Compound  Space group  Case  Method  Remark  Result
monoclinic ZrHfO$_4$  Pc  vacancy-F pair ($\mathrm{V_{Hf}}$–$\mathrm{F_{O}}$), polar orthorhombic phase, Hf and Zr in alternate (001) planes, charge -3, on the O site with 2 Hf at 2.04 to 2.13 Å and 1 Zr at 2.17 Å, atom: Hf with 6 O at 2.03 to 2.22 Å and 1 F at 2.14 Å, 2.1 Å from the defect  r2SCAN  -  Bader charge of Hf (ground state) 2.66 e; change in the Bader charge of Hf (from the perfect crystal) 0.00 e
slab of Si(110) whose top-layer atoms are each capped with one H  -  etch step (*Si)(*SiH)SiF2 + H2O(g) → (*SiH)SiF2(OH) + *SiH (H2O breaking the Si-Si back bond; once the site has reacted with 1 HF), A$_{cell}$ = 1.25 nm²  HSE06-D3(BJ)//r²SCAN+rVV10 with a CCSD(T) cluster correction  r2SCAN+rVV10 missed its lab check on barriers; a higher saddle may lie on the way  activation barrier (from the adsorbed state) 1.00 eV; transition-state energy (relative to the separated reactants) 0.81 eV; reverse barrier 2.44 eV